PbAg2Se2 (lead silver selenide) [P-3m1] / AK13 / electron effective mass 0.23 m_e
HfSn2GeO8 [Cmmm] / PBEsol / electron effective mass 0.27 m_e
InGaAl3As5 (indium gallium aluminum arsenide) [R3m] / r2SCAN / electron effective mass 0.10 m_e
MgZnSeTe [Cc] / AK13 / electron effective mass 0.31 m_e
Li2BaSbP [I4mm] / r2SCAN (remark: doubtful: the gap is so narrow that the bands may be inverted) / electron effective mass 0.40 m_e
KNaMgSiS4 [I222] / r2SCAN / electron effective mass 0.31 m_e
SrK2SiS3Se [P1] / rev-vdW-DF2 / electron effective mass 0.32 m_e
Nb3VS10 (niobium vanadium sulfide) [Pm] / r2SCAN+D3(BJ) (remark: doubtful) / electron effective mass 0.46 m_e
intermetallic Sr2MgBi2 [Cmc2_1] / r2SCAN / electron effective mass 0.09 m_e
MgCdSeTe [R3m] / MS0 / electron effective mass 0.15 m_e
Zn3SeTeS [Cc] / LDA / electron effective mass 0.10 m_e
PbGe4SSe4 [R3m] / r2SCAN / electron effective mass 0.26 m_e
RbKScF5 (rubidium potassium scandium fluoride) [Pmmm] / TM / electron effective mass 0.60 m_e
Sc2PbHfO6 (scandium lead hafnium oxide) [R3] / PBEsol / electron effective mass 1.06 m_e
Ba3GeO [Imma] / HISS+SOC / electron effective mass 0.17 m_e
Cd3Zn4O7 (cadmium zinc oxide) [R3m] / HSE06 / electron effective mass 0.21 m_e
KNa3Te2 (potassium sodium telluride) [P-4m2] / HSE06 / electron effective mass 0.25 m_e
SrCa2Sb2 [P-3m1] / PBEsol / electron effective mass 0.54 m_e
BeCd2Hg2Te5 (beryllium cadmium mercury telluride) [P1] / HSE06 / electron effective mass 0.09 m_e
Mg3HgSe4 (magnesium mercury selenide) [P-43m] / LDA (VWN) / electron effective mass 0.12 m_e
KAg2PO4 [I-42m] / PBEsol / electron effective mass 0.39 m_e
Na3SbS4 [P-43m] / PBEsol / electron effective mass 0.40 m_e
LiNbO3-type MgTiO3 / revTPSS / electron effective mass 1.85 m_e
Li2HfI6 (lithium hafnium iodide) [R-3] / rVV10 / electron effective mass 1.54 m_e